Calculated properties

According to LDA, P substituting for Se in SnSSe in P-3m1 (under -0.8% of biaxial strain in the (0001) plane (on the ordered crystal's own axes), 1 in 8) (remark: doubtful: the moment doesn't fit the electron count, so bands are partly filled on this k-mesh) has a net spin magnetization integrated over the cell of 0.778 Bohr magnetons and a largest local magnetic moment (spin contribution) of 0.283 Bohr magnetons.

According to MACE-MPA-0 (machine-learned potential), O substituting for C in rock-salt HfC in Fm-3m (1 in 16) has an energy of substitution of -4.0 eV.

At the PBEsol level, a neutral O vacancy (site 3 of 6) in K₃TaNb₂O₉ in P4mm (periodic cell with 30 atoms) (remark: doubtful: the moment doesn't fit the electron count, so bands are partly filled on this k-mesh) shows a net spin magnetization integrated over the cell of 1.568 Bohr magnetons and a largest local magnetic moment (spin contribution) of 0.506 Bohr magnetons.

According to PBE, TiMoGe₂Si₂(110) in F222 (8.4 Å thin film) has a mean nearest-neighbor separation of 2.531 Å, a z_max − z_min of the slab's atomic positions of 7.853 Å and a smallest interatomic separation of 2.465 Å.

At the LDA level, the (10-10) surface of CrGeTe2 in P-3m1 (7.2 Å film) (remark: doubtful: it includes the strain energy of another functional's geometry) shows a γ_surf of 0.4 J m⁻².

At the PBEsol level, a neutral Cd vacancy (3-fold site) in RbCd₄As₃ in R3̄m (periodic cell with 32 atoms) shows a mean outward relaxation of the nearest neighbours around the defect of -0.090 Å and a largest displacement of a host atom of 0.262 Å.

According to PBEsol, S substituting for P (next to 3 Ga and 1 In) in InGa5P3As3 in Pm (1 in 6) has a lattice parameter along the a axis of 6.935 Å, a unit-cell parameter b of 4.004 Å, a lattice parameter c of 9.745 Å, an average distance from the dopant site to its 4 nearest neighbors of 2.512 Å and a per-atom volume change ΔV/V0 of 1.489 %.

According to PBEsol+D3(BJ), SnGeO₄(100) in Pmn2₁ (4.6 Å thin film) has an electron affinity (EA) of 6.6 eV.

According to PBE, a Si-for-Al substitution in chalcopyrite GaAlN₂ (site fraction 1/8) has a lattice parameter along the a axis of 4.480 Å, a lattice parameter c of 8.927 Å, an average distance from the dopant site to its 4 nearest neighbors of 1.793 Å and a per-atom volume change ΔV/V0 of 0.027 %.

At the LDA level, a 2D sheet of BiTeI (bismuth tellurium iodide) in P3m1 (2-layer slab) (remark: doubtful) shows an electron affinity (EA) of 4.8 eV.

At the PBE level, Ga₂AlPAs₂(112̄0) in P3m1 (8.0 Å thin film) shows a theoretical direct band gap of 1.524 eV.

According to PBE, a Cu-for-Fe substitution (next to 4 Co, 4 Fe and 4 Pt) in Fe₅CoPt₂Ni₂ in Pmm2 (20% Cu-doped) (remark: doubtful) has a DOS within ~0.4 eV of EF of 1.310 states/eV per atom, an electron spin polarization in an energy window around EF of -13.21 %, a net spin magnetization integrated over the cell of 4.517 Bohr magnetons and a largest local magnetic moment (spin contribution) of 2.622 Bohr magnetons.

According to LDA, the (101) surface of TlSe in I4/mcm (5.2 Å film) (remark: doubtful: the cells may differ in a second way, such as a distortion that only some of them made, so their differences needn't come from the stated change) has an electron affinity (EA) of 4.3 eV.

At the PBE level, a neutral Te vacancy in PdTeSe in P3m1 (27-atom cell) shows a DOS within ~0.4 eV of EF of 0.479 states/eV per atom.

According to PBE, a neutral N vacancy (site 1 of 4) in MgZnSi₂N₄ in P2₁ (periodic cell with 32 atoms) has a theoretical largest spacing between adjacent energy levels near the Fermi level of 1.749 eV and a theoretical HOMO-LUMO gap of 0.405 eV.

At the PBEsol level, the (110) surface of RuAl2 in I4/mmm (4.5 Å film) (remark: doubtful: it includes the strain energy of another functional's geometry) shows a γ_surf of 2.0 J m⁻².

At the r²SCAN level, an Al-for-Ti substitution (site 1 of 2) in HfZrTi₂O₈ in Cm (site fraction 1/6) shows a theoretical largest spacing between adjacent energy levels near the Fermi level of 2.873 eV and a theoretical HOMO-LUMO gap of 0.113 eV.

According to r²SCAN, a Mo-for-Al substitution in Al₃Ir in P6₃/mmc (site fraction 1/36) has a DOS within ~0.4 eV of EF of 0.313 states/eV per atom.

At the PBEsol level, a neutral Co vacancy in 2H-barium cobaltate in P6₃/mmc (periodic cell with 30 atoms) shows a mean outward relaxation of the nearest neighbours around the defect of 0.171 Å and a largest displacement of a host atom of 0.209 Å.

At the r²SCAN level, a Pb-for-Ga substitution in GaAl₃P₂As₂ in Pm (site fraction 1/4) shows an energy of substitution of 1.9 eV.

According to HSE06@PBE, CaMgF₄(010) in Cmmm (7.1 Å thin film) has a theoretical band gap of 8.2 eV.

According to HSE06@PBE, an O-for-F substitution in Ca₃PbF₈ in Pm3̄m (site fraction 1/16) has a theoretical largest spacing between adjacent energy levels near the Fermi level of 4.083 eV, a theoretical HOMO-LUMO gap of 1.856 eV, a net spin magnetization integrated over the cell of 1 Bohr magnetons and a largest local magnetic moment (spin contribution) of 0.284 Bohr magnetons.

According to PBE, hercynite (ferrous aluminate) has a largest local magnetic moment (spin contribution) of 3.480 Bohr magnetons.

According to PET-OMat-S+D3(BJ) (machine-learned potential), a neutral In vacancy (site 3 of 3) in In₃Ga₃Al₂N₈ in Cm (32-atom cell, μi = μi(pure element)) has an E_form of 5.8 eV.

At the PBE+D3 level, a 2D sheet of BiSbSe₃ in R3m (1 monolayer) (remark: doubtful) shows an IP of 5.7 eV.

According to PBE, ZnHgSeTe(112̄0) in R3m (4.4 Å thin film) has a γ_surf of 0.1 J m⁻².

At the PBEsol level, CsSnI₂Cl in P4/mmm shows an incompressibility of 20 GPa.

At the PBEsol level, the (100) surface of SrSbBr in Fdd2 (6.2 Å film) (remark: doubtful: the cells may differ in a second way, such as a distortion that only some of them made, so their differences needn't come from the stated change) shows a theoretical direct band gap of 0.474 eV.

According to LDA, AsSbS3 in C2/m has a VRH shear modulus G of 15.70 GPa, a VRH-averaged elastic modulus E of 40.41 GPa, an ω_max(Γ) of the simulation cell of 334.2 cm⁻¹ and a ν (Hill average) of 0.287.

At the PET-OMat-S (machine-learned potential) level, Si3Ge5 in P-43m shows a volume per atom of 22 Å^3/atom.

At the optB88-vdW level, the (010) surface of Sc2Pt3Si2 in Pbam (13.0 Å film) (remark: doubtful: it includes the strain energy of another functional's geometry) shows a γ_surf of 2.0 J m⁻².

According to PBEsol, Ni₂PdSb₄(001) in C2/m (15.9 Å thin film) has a γ_surf of 0.6 J m⁻².